With DFT (PBEsol), we obtain for Ti2W4CN5 (P3m1) a density of states within about 0.4 eV of the Fermi level of 0.430 states/eV per atom.